DFT results

- clean monoclinic HfO2(-111) surface, one impact of a neutral 25 eV H atom, normal incidence, impact parameters 0.80 Å to O (1.2 Å deep) and 1.59 Å to Hf (1.2 Å deep), slab at 0 K, depth measured from the topmost host atom, positive inward: r2SCAN molecular dynamics (remark: the slab is thin for this impact; one trajectory, not a mean) projectile depth at 0.1 fs -2.16 angstrom, projectile depth at 1 fs -1.53 angstrom, projectile depth at 1.9 fs -0.90 angstrom, projectile depth at 2.9 fs -0.27 angstrom, projectile depth at 3.8 fs 0.36 angstrom, projectile depth at 4.7 fs 0.99 angstrom
- bare Pt(111) surface, one impact of a neutral 14.3 eV Xe atom, 45° off normal, 0 K slab, initial line of flight 1.61 and 0.84 Å from two Pt atoms of the top layer, depth z positive into the slab from the outermost host atom: r2SCAN molecular dynamics (remark: one trajectory, not a mean) projectile depth at 77.3 fs -1.98 angstrom, projectile depth at 91.3 fs -1.84 angstrom, projectile depth at 144.9 fs -2.24 angstrom, projectile depth at 196.9 fs -3.19 angstrom, projectile depth at 231.3 fs -3.85 angstrom, projectile depth at 283 fs -4.81 angstrom
- Cl-terminated Si(100)-(2×1) (one Cl per dimer atom), one impact of a neutral 35 eV Ar atom, incident along the normal, aimed at a point 0.1 Å from the middle of the widest gap between the top atoms, on a line that passes 1.90 Å from Si 1.2 Å below the top and 0.15 Å from Si 2.5 Å below the top, slab at 0 K, at the moment of the greatest force on the projectile: r2SCAN molecular dynamics (remark: the slab is thin for this impact; one trajectory, not a mean) projectile depth d below the host's uppermost atom (d < 0 above it) 1.20 angstrom
- bare Ru(0001) surface, one impact of a neutral 25 eV Ar atom, incident perpendicular to a 0 K slab, targeted 0.1 Å from the middle of the widest opening between the top atoms, undeflected path passing 1.46 Å from one top Ru atom and 1.58 Å from another, depths positive below and negative above the uppermost host atom: r2SCAN molecular dynamics (remark: one trajectory, not a mean) projectile depth at 1.2 fs -3.87 angstrom, projectile depth at 7.1 fs -3.22 angstrom, projectile depth at 13 fs -2.57 angstrom, projectile depth at 19 fs -1.92 angstrom, projectile depth at 25.4 fs -1.28 angstrom, projectile depth at 31.5 fs -0.78 angstrom
- bare W(100) surface, one impact of a neutral 15 eV He atom, normal impact, in-plane distance from the aim point 1.45 Å for outermost-layer W and 1.35 Å for W at depth 1.5 Å, sample at 0 K, depths referenced to the topmost host atom, negative outward: r2SCAN molecular dynamics (remark: one trajectory, not a mean) projectile depth at 243.2 fs 6.51 angstrom
- (0001) graphite surface, one impact of a neutral 42 eV Ar atom, incident along the normal, aimed at a point 0.1 Å from the highest C atom, on a line that passes 0.10 Å from C at the top and 1.36 Å from C at the top, slab at 0 K, depths below the host's highest atom, negative above it: r2SCAN molecular dynamics (remark: one trajectory, not a mean) projectile depth at 0.9 fs -3.42 angstrom, projectile depth at 5.5 fs -2.77 angstrom, projectile depth at 10.1 fs -2.12 angstrom, projectile depth at 15 fs -1.48 angstrom, projectile depth at 19.8 fs -0.98 angstrom, projectile depth at 22.3 fs -0.81 angstrom
- rearranged form of amorphous SiO2 with F, one impact of a neutral 25 eV Ar atom, incident along the normal, aimed at a point 0.1 Å from the middle of the widest gap between the top atoms, on a line that passes 1.84 Å from F 0.5 Å below the top and 1.56 Å from O 1.2 Å below the top, slab at 0 K, depths below the host's highest atom, negative above it: r2SCAN molecular dynamics (remark: one trajectory, not a mean; a learned potential made the glass) projectile depth at 482.4 fs -2.25 angstrom
- bare Cu(111), one impact of a neutral 25 eV O atom, incident along the normal, aimed at a point 0.1 Å from the highest Cu atom, on a line that passes 0.10 Å from Cu at the top and 1.36 Å from Cu 2.1 Å below the top, slab at 0 K, depths below the host's highest atom, negative above it: r2SCAN molecular dynamics (remark: one trajectory, not a mean) projectile depth at 24.8 fs -2.22 angstrom
- GaN(0001), with three Cl for every four top Ga atoms, one impact of a neutral 25 eV Ne atom, 0° off-normal, 0 K slab, initial line of flight 1.42 Å from Cl (1.8 Å above z = 0) and 0.16 Å from Ga (0.1 Å below), depth z positive into the slab from the outermost host atom: r2SCAN molecular dynamics (remark: one trajectory, not a mean) projectile depth at 0.8 fs -4.72 angstrom, projectile depth at 5 fs -4.07 angstrom, projectile depth at 9.3 fs -3.42 angstrom, projectile depth at 13.7 fs -2.78 angstrom, projectile depth at 18.5 fs -2.15 angstrom, projectile depth at 23.5 fs -1.56 angstrom
- clean Si0.5Ge0.5(100)-p(2×2) surface with buckled dimers, one impact of a neutral 25 eV Ar atom, incident along the normal, aimed at a point 0.1 Å from the highest Si atom, on a line that passes 0.10 Å from Si 0.9 Å below the top and 1.97 Å from Ge 3.1 Å below the top, slab at 0 K, depths below the host's highest atom, negative above it: r2SCAN molecular dynamics (remark: one trajectory, not a mean) projectile depth at 46.7 fs -0.08 angstrom, projectile depth at 70 fs -0.17 angstrom, projectile depth at 113.6 fs -0.71 angstrom, projectile depth at 155.6 fs -1.48 angstrom, projectile depth at 197.6 fs -2.56 angstrom, projectile depth at 233.6 fs -3.60 angstrom
- rearranged form of amorphous Si3N4 with NH2 and NH, one impact of a neutral 25 eV Ar atom, incident along the normal, aimed at a point 0.1 Å from the middle of the widest gap between the top atoms, on a line that passes 1.87 Å from H 2.1 Å below the top and 0.54 Å from N 3.1 Å below the top, slab at 0 K, depths below the host's highest atom, negative above it: r2SCAN molecular dynamics (remark: one trajectory, not a mean; a learned potential made the glass) projectile depth at 1.2 fs -0.60 angstrom, projectile depth at 7.1 fs 0.05 angstrom, projectile depth at 13 fs 0.70 angstrom, projectile depth at 19.2 fs 1.34 angstrom, projectile depth at 24.8 fs 1.84 angstrom, projectile depth at 27.8 fs 2.04 angstrom
- single-layer MoS2, one impact of a neutral 25 eV H atom, incidence ⊥ surface, two top-layer S atoms 1.44 and 1.89 Å off the incident axis, slab T = 0 K, depth from the top host atom (+ below, − above): r2SCAN molecular dynamics (remark: one trajectory, not a mean) projectile depth at 0.1 fs -2.66 angstrom, projectile depth at 1 fs -2.03 angstrom, projectile depth at 1.9 fs -1.40 angstrom, projectile depth at 2.9 fs -0.77 angstrom, projectile depth at 3.8 fs -0.14 angstrom, projectile depth at 4.7 fs 0.49 angstrom